Within optB86b-vdW on r²SCAN geometries, tantalum diffusion via vacancies in IrAl (space group Pm$\bar{3}$m, No. 221) (substitutional on the Ir site, paired with V_Ir) is found to have a m_Ta, lowest-energy state of 0 μB.